Relaxed structures from a DFT study of CH3OH adsorbed on Ru(0001) precovered with 1.9 chd per nm²

They can include metastable forms and reference structures, such as a clean host or a free molecule. Learned potentials proposed many of the starting structures, and made any amorphous part.

A slab (C19H28ORu100), relaxed in rev-vdW-DF2 with the first 50 atoms held:
148
Lattice="13.5531 0 0 -6.7765 11.7373 0 0 0 25" pbc="T T F"
Ru 0 1.565 6
Ru 2.711 1.565 6
Ru 5.421 1.565 6
Ru 8.132 1.565 6
Ru 10.842 1.565 6
Ru -1.355 3.912 6
Ru 1.355 3.912 6
Ru 4.066 3.912 6
Ru 6.777 3.912 6
Ru 9.487 3.912 6
Ru -2.711 6.26 6
Ru 0 6.26 6
Ru 2.711 6.26 6
Ru 5.421 6.26 6
Ru 8.132 6.26 6
Ru -4.066 8.607 6
Ru -1.355 8.607 6
Ru 1.355 8.607 6
Ru 4.066 8.607 6
Ru 6.776 8.607 6
Ru -5.421 10.955 6
Ru -2.711 10.955 6
Ru 0 10.955 6
Ru 2.711 10.955 6
Ru 5.421 10.955 6
Ru 1.355 0.782 8.138
Ru 4.066 0.782 8.138
Ru 6.777 0.782 8.138
Ru 9.487 0.782 8.138
Ru 12.198 0.782 8.138
Ru 0 3.13 8.138
Ru 2.711 3.13 8.138
Ru 5.421 3.13 8.138
Ru 8.132 3.13 8.138
Ru 10.843 3.13 8.138
Ru -1.355 5.477 8.138
Ru 1.355 5.477 8.138
Ru 4.066 5.477 8.138
Ru 6.777 5.477 8.138
Ru 9.487 5.477 8.138
Ru -2.711 7.825 8.138
Ru 0 7.825 8.138
Ru 2.711 7.825 8.138
Ru 5.421 7.825 8.138
Ru 8.132 7.825 8.138
Ru -4.066 10.172 8.138
Ru -1.355 10.172 8.138
Ru 1.355 10.172 8.138
Ru 4.066 10.172 8.138
Ru 6.777 10.172 8.138
Ru 2.707 6.254 10.25
Ru 8.124 6.262 10.244
Ru -0.003 1.559 10.262
Ru 2.701 1.568 10.263
Ru 5.427 1.569 10.267
Ru 8.134 1.566 10.288
Ru 10.842 1.556 10.284
Ru -1.356 3.918 10.278
Ru 1.361 3.916 10.276
Ru 4.07 3.904 10.282
Ru 6.782 3.913 10.28
Ru 9.489 3.919 10.28
Ru -2.704 6.256 10.266
Ru 0.003 6.254 10.259
Ru 5.414 6.259 10.275
Ru -4.069 8.596 10.284
Ru -1.365 8.607 10.284
Ru 1.364 8.61 10.286
Ru 4.064 8.612 10.265
Ru 6.765 8.599 10.285
Ru -5.427 10.964 10.283
Ru -2.715 10.959 10.259
Ru -0.01 10.96 10.291
Ru 2.706 10.952 10.261
Ru 5.413 10.962 10.256
Ru 9.501 0.792 12.332
Ru 12.18 0.782 12.331
Ru 0 3.117 12.332
Ru 8.133 3.141 12.332
Ru 10.849 3.077 12.327
Ru 5.46 3.169 12.33
Ru 6.789 5.439 12.326
Ru 1.347 5.493 12.321
Ru 4.079 5.468 12.322
Ru 0.007 7.836 12.336
Ru 8.127 7.834 12.314
Ru -4.091 10.154 12.315
Ru -1.348 10.175 12.322
Ru 1.316 10.192 12.325
Ru 6.774 10.163 12.328
Ru 1.362 0.729 12.38
Ru 4.034 0.77 12.354
Ru 6.787 0.796 12.381
Ru 2.696 3.157 12.391
Ru -1.351 5.422 12.38
Ru 9.508 5.464 12.384
Ru -2.697 7.847 12.404
Ru 2.715 7.839 12.375
Ru 5.45 7.803 12.397
Ru 4.008 10.197 12.389
C 2.036 0.422 14.445
C 3.457 0.878 14.441
H 0.34 2.973 14.406
H -0.284 7.743 14.386
H 6.526 9.955 14.379
C 3.638 2.311 14.476
C -1.954 5.169 14.465
C 10.173 5.609 14.456
C -3.574 7.043 14.492
C 4.332 7.412 14.476
C 3.172 8.278 14.451
C 3.486 9.737 14.47
C 2.529 3.218 14.573
C 5.672 7.922 14.571
C -2.476 7.965 14.58
H 0.096 11.387 14.643
O 6.731 0.625 14.687
H 4.648 2.696 14.687
H -1.881 4.097 14.723
H 4.177 6.343 14.696
H 8.971 7.423 14.715
H 2.584 10.32 14.732
H -4.801 11.081 14.695
H 2.798 4.236 14.879
H 6.419 7.178 14.87
H -2.756 8.982 14.882
H 4.216 0.283 14.967
H 9.427 5.002 14.989
H 2.286 7.919 14.996
H 8.764 0.971 15.144
C 1.193 2.73 15.112
C -1.13 7.494 15.101
C 5.915 9.326 15.1
H 0.124 0.864 15.407
C 1.163 1.23 15.41
H 7.62 2.316 15.418
H -0.042 5.641 15.403
C -1.085 5.999 15.413
C 4.629 10.082 15.427
H 4.816 11.169 15.438
C 7.755 1.23 15.508
H 0.93 3.308 16.018
H -0.856 8.086 15.996
H 6.575 9.277 15.987
H 1.561 1.075 16.436
H -1.469 5.85 16.445
H 4.313 9.794 16.453
H 7.622 0.912 16.554

A slab (C19H28ORu100), relaxed in rev-vdW-DF2 with the first 50 atoms held:
148
Lattice="13.5531 0 0 -6.7765 11.7373 0 0 0 25" pbc="T T F"
Ru 0 1.565 6
Ru 2.711 1.565 6
Ru 5.421 1.565 6
Ru 8.132 1.565 6
Ru 10.842 1.565 6
Ru -1.355 3.912 6
Ru 1.355 3.912 6
Ru 4.066 3.912 6
Ru 6.777 3.912 6
Ru 9.487 3.912 6
Ru -2.711 6.26 6
Ru 0 6.26 6
Ru 2.711 6.26 6
Ru 5.421 6.26 6
Ru 8.132 6.26 6
Ru -4.066 8.607 6
Ru -1.355 8.607 6
Ru 1.355 8.607 6
Ru 4.066 8.607 6
Ru 6.776 8.607 6
Ru -5.421 10.955 6
Ru -2.711 10.955 6
Ru 0 10.955 6
Ru 2.711 10.955 6
Ru 5.421 10.955 6
Ru 1.355 0.782 8.138
Ru 4.066 0.782 8.138
Ru 6.777 0.782 8.138
Ru 9.487 0.782 8.138
Ru 12.198 0.782 8.138
Ru 0 3.13 8.138
Ru 2.711 3.13 8.138
Ru 5.421 3.13 8.138
Ru 8.132 3.13 8.138
Ru 10.843 3.13 8.138
Ru -1.355 5.477 8.138
Ru 1.355 5.477 8.138
Ru 4.066 5.477 8.138
Ru 6.777 5.477 8.138
Ru 9.487 5.477 8.138
Ru -2.711 7.825 8.138
Ru 0 7.825 8.138
Ru 2.711 7.825 8.138
Ru 5.421 7.825 8.138
Ru 8.132 7.825 8.138
Ru -4.066 10.172 8.138
Ru -1.355 10.172 8.138
Ru 1.355 10.172 8.138
Ru 4.066 10.172 8.138
Ru 6.777 10.172 8.138
Ru 6.785 3.92 10.249
Ru 0.021 1.558 10.28
Ru 2.704 1.561 10.278
Ru 5.433 1.566 10.271
Ru 8.129 1.574 10.251
Ru 10.844 1.569 10.282
Ru -1.359 3.907 10.261
Ru 1.351 3.916 10.26
Ru 4.064 3.919 10.267
Ru 9.492 3.921 10.263
Ru -2.711 6.247 10.283
Ru -0.004 6.254 10.298
Ru 2.71 6.261 10.285
Ru 5.417 6.265 10.271
Ru 8.137 6.268 10.28
Ru -4.076 8.617 10.269
Ru -1.346 8.607 10.283
Ru 1.351 8.614 10.277
Ru 4.065 8.615 10.263
Ru 6.776 8.618 10.285
Ru -5.42 10.943 10.261
Ru 2.695 10.945 10.291
Ru -2.711 10.954 10.274
Ru -0.005 10.965 10.261
Ru 5.416 10.951 10.255
Ru 4.093 0.841 12.302
Ru 9.492 0.809 12.315
Ru 12.191 0.796 12.315
Ru 0.036 3.117 12.311
Ru 2.745 3.133 12.315
Ru 8.106 3.148 12.304
Ru 10.857 3.131 12.342
Ru 5.406 3.167 12.324
Ru 4.092 5.477 12.332
Ru 6.738 5.475 12.322
Ru 0.02 7.799 12.319
Ru 2.733 7.824 12.325
Ru 5.404 7.8 12.331
Ru 8.091 7.807 12.317
Ru -2.699 7.855 12.32
Ru 4.066 10.142 12.321
Ru -4.018 10.191 12.345
Ru -1.36 10.152 12.343
Ru 1.405 0.793 12.445
Ru -1.342 5.467 12.42
Ru 1.379 5.48 12.38
Ru 6.774 0.847 12.479
Ru 9.446 5.536 12.474
Ru 1.345 10.136 12.454
Ru 6.736 10.152 12.479
H 12.003 0.918 14.245
H 9.644 0.978 14.244
H -2.792 8.119 14.239
C -0.022 10.508 14.347
C -4.99 11.207 14.341
C -2.547 4.472 14.366
C 6.394 0.178 14.513
H 11.179 3.376 14.492
H 2.55 4.668 14.486
C 9.646 4.941 14.543
H -0.836 9.767 14.505
C 7.513 10.203 14.514
H -3.941 10.857 14.485
C 1.507 0.862 14.615
C 7.422 1.171 14.593
C -1.429 5.359 14.59
C 9.397 6.352 14.572
C 1.331 10.08 14.626
C 6.148 10.62 14.596
O 1.746 5.196 14.731
H 8.874 4.226 14.844
H 5.38 0.411 14.853
H 2.369 1.476 14.898
H 7.103 2.155 14.949
H -0.494 4.865 14.875
H 8.392 6.649 14.891
H 1.444 9.033 14.924
H 7.806 9.21 14.866
C 12.602 0.31 15.005
C 8.825 0.76 15.009
C -3.042 7.293 14.992
H 5.442 9.866 14.958
H 2.888 6.935 15.061
C 0.262 1.143 15.426
H 0.014 2.218 15.383
C -1.748 6.594 15.411
H -0.911 7.312 15.368
H 3.223 10.721 15.432
C 2.168 11.037 15.447
C 2.15 6.293 15.575
H 11.869 0.281 15.834
H 9.161 1.427 15.826
H 1.245 6.873 15.792
H -3.411 7.929 15.82
H 0.487 0.913 16.489
H 2.575 5.905 16.514
H -1.849 6.282 16.472
H 1.829 10.966 16.502

A slab (C19H28ORu100), relaxed in rev-vdW-DF2 with the first 50 atoms held:
148
Lattice="13.5531 0 0 -6.7765 11.7373 0 0 0 25" pbc="T T F"
Ru 0 1.565 6
Ru 2.711 1.565 6
Ru 5.421 1.565 6
Ru 8.132 1.565 6
Ru 10.842 1.565 6
Ru -1.355 3.912 6
Ru 1.355 3.912 6
Ru 4.066 3.912 6
Ru 6.777 3.912 6
Ru 9.487 3.912 6
Ru -2.711 6.26 6
Ru 0 6.26 6
Ru 2.711 6.26 6
Ru 5.421 6.26 6
Ru 8.132 6.26 6
Ru -4.066 8.607 6
Ru -1.355 8.607 6
Ru 1.355 8.607 6
Ru 4.066 8.607 6
Ru 6.776 8.607 6
Ru -5.421 10.955 6
Ru -2.711 10.955 6
Ru 0 10.955 6
Ru 2.711 10.955 6
Ru 5.421 10.955 6
Ru 1.355 0.782 8.138
Ru 4.066 0.782 8.138
Ru 6.777 0.782 8.138
Ru 9.487 0.782 8.138
Ru 12.198 0.782 8.138
Ru 0 3.13 8.138
Ru 2.711 3.13 8.138
Ru 5.421 3.13 8.138
Ru 8.132 3.13 8.138
Ru 10.843 3.13 8.138
Ru -1.355 5.477 8.138
Ru 1.355 5.477 8.138
Ru 4.066 5.477 8.138
Ru 6.777 5.477 8.138
Ru 9.487 5.477 8.138
Ru -2.711 7.825 8.138
Ru 0 7.825 8.138
Ru 2.711 7.825 8.138
Ru 5.421 7.825 8.138
Ru 8.132 7.825 8.138
Ru -4.066 10.172 8.138
Ru -1.355 10.172 8.138
Ru 1.355 10.172 8.138
Ru 4.066 10.172 8.138
Ru 6.777 10.172 8.138
Ru -0.005 1.563 10.26
Ru 2.709 1.567 10.274
Ru 5.43 1.558 10.255
Ru 8.132 1.562 10.274
Ru 10.837 1.571 10.264
Ru -1.364 3.912 10.284
Ru 1.371 3.909 10.289
Ru 4.069 3.916 10.264
Ru 6.769 3.913 10.287
Ru 9.485 3.917 10.267
Ru -2.715 6.256 10.252
Ru -0.001 6.265 10.28
Ru 2.714 6.265 10.251
Ru 5.419 6.26 10.268
Ru 8.14 6.267 10.285
Ru -4.061 8.609 10.268
Ru -1.355 8.612 10.266
Ru 1.348 8.602 10.28
Ru 4.065 8.606 10.28
Ru 6.782 8.61 10.29
Ru -2.708 10.949 10.281
Ru 5.417 10.949 10.269
Ru -5.435 10.96 10.288
Ru -0.001 10.958 10.256
Ru 2.715 10.957 10.28
Ru 1.356 0.764 12.321
Ru 4.06 0.762 12.325
Ru 6.754 0.778 12.321
Ru 8.134 3.139 12.337
Ru 0.002 3.16 12.313
Ru -1.345 5.465 12.322
Ru 1.365 5.466 12.324
Ru 6.816 5.519 12.33
Ru 9.487 5.489 12.334
Ru 2.752 7.828 12.326
Ru 5.424 7.825 12.331
Ru 8.134 7.804 12.334
Ru 4.051 10.121 12.328
Ru -4.094 10.213 12.318
Ru 1.353 10.161 12.327
Ru 9.454 0.788 12.398
Ru 12.192 0.818 12.359
Ru 2.691 3.111 12.396
Ru 5.424 3.146 12.37
Ru 10.892 3.156 12.377
Ru 4.12 5.502 12.389
Ru -2.714 7.847 12.382
Ru 0.033 7.814 12.402
Ru -1.4 10.198 12.383
Ru 6.777 10.167 12.388
C 11.78 1.271 14.441
C 11.493 2.736 14.444
H 8.44 3.001 14.386
H 1.608 5.173 14.391
H 1.138 9.953 14.364
C 10.609 0.424 14.486
C 3.861 2.696 14.476
C 5.003 3.585 14.451
C 4.666 5.039 14.463
C -1.08 7.439 14.488
C -2.235 8.313 14.451
C -1.915 9.772 14.464
C 9.281 0.958 14.58
C 2.512 3.18 14.575
C 0.259 7.943 14.581
H 5.982 9.23 14.614
H 4.041 1.629 14.685
H -1.148 3.313 14.693
H 5.555 5.643 14.72
H -1.249 6.373 14.709
O 6.527 10.05 14.69
H -2.809 10.368 14.72
H 3.981 11.094 14.71
H 8.517 0.241 14.895
H 1.775 2.423 14.869
H 1.012 7.209 14.884
H 12.667 0.895 14.971
H 5.898 3.242 14.99
H -3.122 7.957 14.996
C 9.06 2.369 15.098
C 2.246 4.576 15.113
C 0.512 9.349 15.094
H 8.221 8.9 15.18
C 10.359 3.119 15.401
H 10.182 4.206 15.39
C 3.518 5.366 15.422
H 3.309 6.448 15.427
C -0.766 10.121 15.412
H -0.572 11.207 15.407
C 7.668 9.786 15.535
H -5.235 10.667 15.464
H 8.418 2.33 15.998
H 1.6 4.51 16.009
H 1.174 9.303 15.98
H 10.678 2.848 16.43
H 3.848 5.095 16.448
H -1.079 9.854 16.444
H 7.332 9.642 16.573

A slab (C19H28ORu100), relaxed in rev-vdW-DF2 with the first 50 atoms held:
148
Lattice="13.5531 0 0 -6.7765 11.7373 0 0 0 25" pbc="T T F"
Ru 0 1.565 6
Ru 2.711 1.565 6
Ru 5.421 1.565 6
Ru 8.132 1.565 6
Ru 10.842 1.565 6
Ru -1.355 3.912 6
Ru 1.355 3.912 6
Ru 4.066 3.912 6
Ru 6.777 3.912 6
Ru 9.487 3.912 6
Ru -2.711 6.26 6
Ru 0 6.26 6
Ru 2.711 6.26 6
Ru 5.421 6.26 6
Ru 8.132 6.26 6
Ru -4.066 8.607 6
Ru -1.355 8.607 6
Ru 1.355 8.607 6
Ru 4.066 8.607 6
Ru 6.776 8.607 6
Ru -5.421 10.955 6
Ru -2.711 10.955 6
Ru 0 10.955 6
Ru 2.711 10.955 6
Ru 5.421 10.955 6
Ru 1.355 0.782 8.138
Ru 4.066 0.782 8.138
Ru 6.777 0.782 8.138
Ru 9.487 0.782 8.138
Ru 12.198 0.782 8.138
Ru 0 3.13 8.138
Ru 2.711 3.13 8.138
Ru 5.421 3.13 8.138
Ru 8.132 3.13 8.138
Ru 10.843 3.13 8.138
Ru -1.355 5.477 8.138
Ru 1.355 5.477 8.138
Ru 4.066 5.477 8.138
Ru 6.777 5.477 8.138
Ru 9.487 5.477 8.138
Ru -2.711 7.825 8.138
Ru 0 7.825 8.138
Ru 2.711 7.825 8.138
Ru 5.421 7.825 8.138
Ru 8.132 7.825 8.138
Ru -4.066 10.172 8.138
Ru -1.355 10.172 8.138
Ru 1.355 10.172 8.138
Ru 4.066 10.172 8.138
Ru 6.777 10.172 8.138
Ru 1.353 3.916 10.248
Ru 6.781 3.92 10.247
Ru 0.02 1.553 10.278
Ru 2.705 1.561 10.279
Ru 5.433 1.568 10.273
Ru 8.131 1.573 10.251
Ru 10.844 1.57 10.285
Ru -1.36 3.906 10.257
Ru 4.068 3.917 10.279
Ru 9.494 3.92 10.263
Ru -2.71 6.25 10.283
Ru -0.008 6.254 10.281
Ru 2.713 6.257 10.288
Ru 5.416 6.265 10.278
Ru 8.134 6.266 10.28
Ru -4.076 8.615 10.268
Ru -1.351 8.608 10.278
Ru 1.353 8.615 10.283
Ru 4.067 8.615 10.255
Ru 6.774 8.617 10.286
Ru -5.42 10.943 10.263
Ru 2.694 10.946 10.29
Ru -2.71 10.957 10.274
Ru -0.006 10.965 10.261
Ru 5.414 10.951 10.253
Ru 4.092 0.844 12.304
Ru 9.494 0.809 12.318
Ru 12.191 0.791 12.315
Ru 0.054 3.131 12.31
Ru 2.715 3.138 12.323
Ru 5.423 3.149 12.317
Ru 10.858 3.141 12.335
Ru 8.109 3.151 12.307
Ru 1.365 5.469 12.328
Ru 6.76 5.475 12.32
Ru 0.031 7.778 12.317
Ru 2.713 7.819 12.325
Ru 5.412 7.817 12.325
Ru 8.088 7.805 12.315
Ru -2.698 7.852 12.322
Ru 4.065 10.141 12.321
Ru -4.013 10.185 12.348
Ru -1.362 10.151 12.345
Ru 1.403 0.792 12.443
Ru -1.33 5.457 12.441
Ru 4.074 5.483 12.387
Ru 1.346 10.134 12.445
Ru 6.777 0.85 12.485
Ru 9.457 5.534 12.472
Ru 6.729 10.147 12.485
H 9.677 0.911 14.248
H -2.788 8.11 14.236
H 12.032 0.927 14.251
C -0.033 10.514 14.329
C -5.001 11.156 14.327
C -2.388 4.469 14.382
C 6.408 0.188 14.516
H 11.378 3.39 14.536
C 9.781 4.893 14.533
H -0.866 9.786 14.473
C 7.49 10.169 14.516
H -3.954 10.788 14.457
C 1.523 0.813 14.612
C 7.456 1.159 14.597
C -1.313 5.41 14.614
C 9.472 6.29 14.585
C 1.308 10.052 14.617
C 6.131 10.608 14.599
H 3.058 4.925 14.657
O 3.967 5.307 14.697
H 9.042 4.15 14.846
H 5.4 0.435 14.863
H 2.399 1.41 14.892
H -0.356 4.963 14.905
H 8.461 6.538 14.923
H 1.391 8.998 14.91
H 7.772 9.17 14.864
C 12.611 0.304 15.012
C 8.85 0.715 15.01
H 7.16 2.149 14.957
C -3.005 7.279 14.995
H 5.411 9.866 14.959
H 3.207 7.215 15.169
C 0.29 1.105 15.438
H 0.063 2.185 15.413
C -1.683 6.638 15.42
H 4.958 6.94 15.42
H -0.869 7.382 15.376
H 3.207 10.651 15.443
C 2.158 10.988 15.448
C 3.962 6.49 15.521
H 11.874 0.287 15.837
H 9.201 1.374 15.828
H -3.399 7.907 15.818
H 0.518 0.853 16.495
H -1.775 6.33 16.483
H 1.809 10.924 16.5
H 3.774 6.21 16.569

A slab (C19H28ORu100), relaxed in rev-vdW-DF2 with the first 50 atoms held:
148
Lattice="13.5531 0 0 -6.7765 11.7373 0 0 0 25" pbc="T T F"
Ru 0 1.565 6
Ru 2.711 1.565 6
Ru 5.421 1.565 6
Ru 8.132 1.565 6
Ru 10.842 1.565 6
Ru -1.355 3.912 6
Ru 1.355 3.912 6
Ru 4.066 3.912 6
Ru 6.777 3.912 6
Ru 9.487 3.912 6
Ru -2.711 6.26 6
Ru 0 6.26 6
Ru 2.711 6.26 6
Ru 5.421 6.26 6
Ru 8.132 6.26 6
Ru -4.066 8.607 6
Ru -1.355 8.607 6
Ru 1.355 8.607 6
Ru 4.066 8.607 6
Ru 6.776 8.607 6
Ru -5.421 10.955 6
Ru -2.711 10.955 6
Ru 0 10.955 6
Ru 2.711 10.955 6
Ru 5.421 10.955 6
Ru 1.355 0.782 8.138
Ru 4.066 0.782 8.138
Ru 6.777 0.782 8.138
Ru 9.487 0.782 8.138
Ru 12.198 0.782 8.138
Ru 0 3.13 8.138
Ru 2.711 3.13 8.138
Ru 5.421 3.13 8.138
Ru 8.132 3.13 8.138
Ru 10.843 3.13 8.138
Ru -1.355 5.477 8.138
Ru 1.355 5.477 8.138
Ru 4.066 5.477 8.138
Ru 6.777 5.477 8.138
Ru 9.487 5.477 8.138
Ru -2.711 7.825 8.138
Ru 0 7.825 8.138
Ru 2.711 7.825 8.138
Ru 5.421 7.825 8.138
Ru 8.132 7.825 8.138
Ru -4.066 10.172 8.138
Ru -1.355 10.172 8.138
Ru 1.355 10.172 8.138
Ru 4.066 10.172 8.138
Ru 6.777 10.172 8.138
Ru -2.711 6.254 10.245
Ru 2.708 6.264 10.244
Ru 0.006 1.566 10.266
Ru 2.702 1.571 10.276
Ru 5.437 1.566 10.259
Ru 8.135 1.563 10.26
Ru 10.835 1.569 10.282
Ru -1.364 3.899 10.293
Ru 1.354 3.912 10.275
Ru 4.07 3.905 10.267
Ru 6.767 3.911 10.269
Ru 9.481 3.908 10.263
Ru -0.006 6.263 10.286
Ru 5.419 6.255 10.273
Ru 8.141 6.269 10.28
Ru -4.059 8.615 10.268
Ru -1.354 8.611 10.265
Ru 1.349 8.601 10.279
Ru 4.07 8.608 10.278
Ru 6.778 8.611 10.289
Ru -2.707 10.95 10.277
Ru 5.416 10.944 10.278
Ru -5.431 10.959 10.287
Ru 0.001 10.957 10.252
Ru 2.718 10.959 10.291
Ru 1.366 0.771 12.324
Ru 4.075 0.783 12.324
Ru 6.763 0.78 12.317
Ru 12.236 0.792 12.335
Ru -0.001 3.147 12.327
Ru 8.136 3.137 12.343
Ru -1.329 5.452 12.325
Ru 1.342 5.46 12.314
Ru 6.831 5.497 12.32
Ru 9.477 5.523 12.316
Ru 2.752 7.819 12.322
Ru 5.423 7.806 12.331
Ru 8.136 7.809 12.329
Ru 4.049 10.118 12.329
Ru -4.087 10.208 12.317
Ru 1.344 10.158 12.327
Ru 2.684 3.108 12.406
Ru 5.474 3.158 12.378
Ru 10.838 3.165 12.413
Ru 4.088 5.47 12.376
Ru -2.713 7.843 12.38
Ru 0.033 7.811 12.405
Ru -1.395 10.191 12.382
Ru 6.775 10.151 12.385
Ru 9.529 0.731 12.46
H 12.551 0.743 14.2
H 4.068 1.068 14.37
C 9.398 2.635 14.353
C 4.251 4.811 14.442
C -2.206 8.303 14.447
H 1.137 9.996 14.361
C 10.322 0.338 14.546
C 9.186 1.21 14.541
H 8.512 3.299 14.495
C 5.37 3.825 14.458
C 2.925 4.225 14.489
C -1.039 7.443 14.488
C -1.902 9.765 14.464
C 2.714 2.81 14.584
C 10.706 3.213 14.579
C 0.293 7.961 14.581
H 6.177 9.056 14.608
H 6.319 4.329 14.718
H 2.076 4.888 14.713
H -1.194 6.375 14.706
O 6.567 9.959 14.7
H -2.804 10.349 14.721
H 8.203 0.866 14.875
C 11.679 0.891 14.939
H 1.703 2.513 14.885
H 10.693 4.269 14.878
H 1.059 7.233 14.874
H 3.365 11.044 14.869
H 4.38 5.763 14.979
H -3.087 7.936 14.996
C 3.824 1.907 15.094
C 0.53 9.37 15.092
H -5.111 9.119 15.157
H -0.871 2.773 15.336
H 5.969 1.96 15.421
C 11.662 2.354 15.38
C 5.115 2.658 15.415
C -0.76 10.12 15.418
H -0.582 11.208 15.427
C 7.746 9.889 15.529
H -5.32 10.872 15.463
H 12.084 0.249 15.742
H 3.466 1.352 15.983
H 1.198 9.334 15.974
H 11.347 2.388 16.445
H 5.028 3.07 16.443
H -1.07 9.836 16.447
H 7.456 9.677 16.57
